Calculated properties

crystal	case	theory	remark	result
non-crystalline Ga-Zn oxide of metal composition Ga:Zn = 2:1	O atom (bonded to 3 Ga; 3.46 Å from the defect) at an O vacancy holding two H (charge +2; as one H on metal and a hydroxyl; the missing O was bonded to 2 Ga and 2 Zn; nearest metals Ga at 1.7 Å, Ga at 2.3 Å, Zn at 2.4 Å, Zn at 2.5 Å and Ga at 3.5 Å)	r2SCAN meta-GGA	not checked against measurements; a learned potential made the glass; without the cell's charged background, about 0.2 eV higher per unit of positive charge; with the core hole its sign may differ	initial-state chemical shift of the O 1s binding energy from its mean in the defect-free film 0.51 eV; change in the atom's initial-state O 1s binding energy on introducing the defect 0.10 eV
amorphous In-Ga-Zn oxide (In:Ga:Zn = 5:1:6)	O atom (bonded to 1 In and 2 Zn; 2.85 Å from the defect) at an O vacancy holding one H (charge +1; as H on metal; the missing O was bonded to 3 In and 1 Ga; nearest metals Ga at 1.7 Å, In at 2.4 Å, In at 2.4 Å, In at 2.8 Å and Zn at 3.5 Å)	r2SCAN meta-GGA	not checked against measurements; a learned potential made the glass; without the cell's charged background, about 0.2 eV higher per unit of positive charge; with the core hole its sign may differ	initial-state chemical shift of the O 1s binding energy from its mean in the defect-free film -0.46 eV; change in the atom's initial-state O 1s binding energy on introducing the defect 0.07 eV
amorphous indium gallium zinc oxide with an atomic ratio of In:Ga:Zn = 1:1:2	O atom (bonded to 4 Zn; 2.87 Å from the defect) at an O vacancy holding two H (charge 0; as two H on metals; the missing O was bonded to 1 In, 1 Ga and 2 Zn; nearest metals In at 2.1 Å, Zn at 2.1 Å, Zn at 2.1 Å, Ga at 2.5 Å and Zn at 3.4 Å)	r2SCAN meta-GGA	not checked against measurements; a learned potential made the glass; with the core hole its sign may differ	initial-state chemical shift of the O 1s binding energy from its mean in the defect-free film -0.15 eV; change in the atom's initial-state O 1s binding energy on introducing the defect 0.23 eV
non-crystalline In-Zn oxide of metal composition In:Zn = 1:2	O atom (bonded to 2 In and 2 Zn; 3.35 Å from the defect) at an O vacancy (charge +2; the missing O was bonded to 2 In and 2 Zn; nearest metals Zn at 1.9 Å, In at 1.9 Å, Zn at 2.0 Å, In at 2.5 Å and Zn at 3.0 Å)	r2SCAN meta-GGA	not checked against measurements; a learned potential made the glass; without the cell's charged background, about 0.2 eV higher per unit of positive charge; with the core hole its sign may differ	initial-state chemical shift of the O 1s binding energy from its mean in the defect-free film 0.11 eV; change in the atom's initial-state O 1s binding energy on introducing the defect 0.08 eV
non-crystalline Ga-Zn oxide of metal composition Ga:Zn = 5:1	O atom (bonded to 2 Ga and 1 Zn; 2.85 Å from the defect) at an O vacancy (charge 0; the missing O was bonded to 2 Ga and 1 Zn; nearest metals Ga at 1.4 Å, Ga at 1.6 Å, Zn at 2.3 Å, Ga at 2.8 Å and Ga at 3.2 Å)	r2SCAN meta-GGA	not checked against measurements; a learned potential made the glass; with the core hole its sign may differ	initial-state chemical shift of the O 1s binding energy from its mean in the defect-free film 0.26 eV; change in the atom's initial-state O 1s binding energy on introducing the defect 0.20 eV
amorphous In-Ga-Zn oxide (In:Ga:Zn = 3:2:1)	O atom (neighbours In at 2.09 Å (which has 6 O), In at 2.20 Å (6 O), In at 2.23 Å (6 O), In at 2.53 Å (5 O); 2.5 Å from the defect) at an O vacancy holding two H (charge 0; as two H on metals; the missing O was bonded to 2 In and 1 Ga; nearest metals Ga at 2.0 Å, In at 2.0 Å, In at 2.2 Å, Ga at 3.2 Å and Ga at 3.4 Å)	r2SCAN meta-GGA	not checked against measurements; a learned potential made the glass; with the core hole its sign may differ	initial-state chemical shift of the O 1s binding energy from its mean in the defect-free film -0.41 eV; change in the atom's initial-state O 1s binding energy on introducing the defect -0.39 eV
non-crystalline Ga-Zn oxide of metal composition Ga:Zn = 1:2	O atom (bonded to 1 Ga and 2 Zn; 2.83 Å from the defect) at interstitial H (charge -1; as H on metal; nearest metals Zn at 1.7 Å, Ga at 1.7 Å, Ga at 2.7 Å, Zn at 2.8 Å and Zn at 3.1 Å)	r2SCAN meta-GGA	not checked against measurements; a learned potential made the glass; usually not the lowest form at this charge; without the cell's charged background, about 0.2 eV higher per unit of positive charge; with the core hole its sign may differ	initial-state chemical shift of the O 1s binding energy from its mean in the defect-free film 0.22 eV; change in the atom's initial-state O 1s binding energy on introducing the defect -0.01 eV
non-crystalline In-Zn oxide of metal composition In:Zn = 1:5	O atom (bonded to 4 Zn; 3.83 Å from the defect) at interstitial H (charge -1; as a hydroxyl; nearest metals Zn at 2.4 Å, Zn at 2.4 Å, Zn at 2.5 Å, Zn at 2.6 Å and Zn at 2.6 Å)	r2SCAN meta-GGA	not checked against measurements; a learned potential made the glass; it may ionize in a larger cell; metals trap two of the electrons, and in HSE06 such forms are almost never as stable as charge +1; includes a lasting rearrangement of the glass; without the cell's charged background, about 0.2 eV higher per unit of positive charge; with the core hole its sign may differ	initial-state chemical shift of the O 1s binding energy from its mean in the defect-free film 0.12 eV; change in the atom's initial-state O 1s binding energy on introducing the defect 0.09 eV
amorphous In₂O₃	O atom (bonded to 4 In; 3.76 Å from the defect) at interstitial H (charge -1; as a hydroxyl; nearest metals In at 2.6 Å, In at 2.7 Å, In at 2.7 Å, In at 2.8 Å and In at 2.9 Å)	r2SCAN meta-GGA	not checked against measurements; a learned potential made the glass; it may ionize in a larger cell; metals trap two of the electrons, and in HSE06 such forms are almost never as stable as charge +1; includes a lasting rearrangement of the glass; without the cell's charged background, about 0.2 eV higher per unit of positive charge; with the core hole its sign may differ	initial-state chemical shift of the O 1s binding energy from its mean in the defect-free film -0.24 eV; change in the atom's initial-state O 1s binding energy on introducing the defect -0.08 eV
amorphous In-Ga oxide (In:Ga = 1:2)	O atom (bonded to 1 In and 2 Ga; 3.52 Å from the defect) at an O vacancy with one H 2.3 Å away (charge -1; as H on metal; the missing O was bonded to 1 In and 3 Ga; the metals nearest to the vacant site are Ga at 1.6 Å, Ga at 1.7 Å, Ga at 2.3 Å, In at 2.7 Å and Ga at 3.3 Å)	r2SCAN meta-GGA	not checked against measurements; a learned potential made the glass; metals trap two of the electrons, and in HSE06 such forms are almost never as stable as charge +1; without the cell's charged background, about 0.2 eV higher per unit of positive charge; with the core hole its sign may differ	initial-state chemical shift of the O 1s binding energy from its mean in the defect-free film -0.16 eV; change in the atom's initial-state O 1s binding energy on introducing the defect -0.55 eV
non-crystalline In-Ga oxide of metal composition In:Ga = 3:1	O atom (bonded to 3 In and 1 Ga; 3.44 Å from the defect) at interstitial H (charge -1; as a hydroxyl; nearest metals In at 2.4 Å, In at 2.6 Å, In at 2.8 Å, In at 2.8 Å and In at 3.5 Å)	r2SCAN meta-GGA	not checked against measurements; a learned potential made the glass; it may ionize in a larger cell; metals trap two of the electrons, and in HSE06 such forms are almost never as stable as charge +1; includes a lasting rearrangement of the glass; without the cell's charged background, about 0.2 eV higher per unit of positive charge; with the core hole its sign may differ	initial-state chemical shift of the O 1s binding energy from its mean in the defect-free film 0.40 eV; change in the atom's initial-state O 1s binding energy on introducing the defect 0.37 eV
non-crystalline Ga-Zn oxide of metal composition Ga:Zn = 1:5	O atom (bonded to 2 Ga and 1 Zn; 3.02 Å from the defect) at an O vacancy holding one H (charge +1; as H on metal; the missing O was bonded to 1 Ga and 2 Zn; nearest metals Ga at 1.7 Å, Zn at 1.9 Å, Zn at 2.1 Å, Ga at 3.2 Å and Zn at 3.2 Å)	r2SCAN meta-GGA	not checked against measurements; a learned potential made the glass; without the cell's charged background, about 0.2 eV higher per unit of positive charge; with the core hole its sign may differ	initial-state chemical shift of the O 1s binding energy from its mean in the defect-free film 0.35 eV; change in the atom's initial-state O 1s binding energy on introducing the defect 0.13 eV
amorphous Ga2O3	O atom (bonded to 3 Ga; 2.34 Å from the defect) at an O vacancy with one H 3.0 Å away (charge -1; as H on metal; the missing O was bonded to 3 Ga; the metals nearest to the vacant site are Ga at 1.5 Å, Ga at 1.8 Å, Ga at 2.3 Å, Ga at 3.2 Å and Ga at 3.5 Å)	r2SCAN meta-GGA	not checked against measurements; a learned potential made the glass; metals trap two of the electrons; without the cell's charged background, about 0.2 eV higher per unit of positive charge; with the core hole its sign may differ	initial-state chemical shift of the O 1s binding energy from its mean in the defect-free film -0.53 eV; change in the atom's initial-state O 1s binding energy on introducing the defect -0.39 eV
amorphous In-Ga-Zn oxide (In:Ga:Zn = 2:3:1)	O atom (neighbours Ga at 1.92 Å (which has 4 O), Ga at 2.15 Å (5 O), In at 2.17 Å (5 O), In at 2.26 Å (6 O)), defect-free, quenched sample 7	r2SCAN meta-GGA	not checked against measurements; a learned potential made the glass	initial-state chemical shift of the O 1s binding energy from its mean in the defect-free film 0.59 eV
amorphous InGaZnO4	O atom (bonded to 2 In and 1 Zn; 2.90 Å from the defect) at an O vacancy holding one H (charge -1; as H on metal; the missing O was bonded to 3 In; nearest metals In at 1.7 Å, In at 1.8 Å, In at 2.2 Å, Zn at 3.1 Å and In at 3.2 Å)	r2SCAN meta-GGA	not checked against measurements; a learned potential made the glass; it may ionize in a larger cell; metals trap two of the electrons, and in HSE06 such forms are almost never as stable as charge +1; without the cell's charged background, about 0.2 eV higher per unit of positive charge; with the core hole its sign may differ	initial-state chemical shift of the O 1s binding energy from its mean in the defect-free film -0.80 eV; change in the atom's initial-state O 1s binding energy on introducing the defect -0.30 eV
amorphous In-Zn oxide (In:Zn = 1:3)	O atom (neighbours Zn at 1.87 Å (which has 4 O), Zn at 1.88 Å (4 O), Zn at 1.93 Å (4 O); 2.94 Å from the defect) at an O vacancy (charge 0; the missing O was bonded to 2 In and 1 Zn; nearest metals In at 2.0 Å, In at 2.1 Å, Zn at 2.6 Å, Zn at 2.8 Å and Zn at 3.4 Å)	r2SCAN meta-GGA	not checked against measurements; a learned potential made the glass; it may ionize in a larger cell; with the core hole its sign may differ	initial-state chemical shift of the O 1s binding energy from its mean in the defect-free film -0.43 eV; change in the atom's initial-state O 1s binding energy on introducing the defect 0.22 eV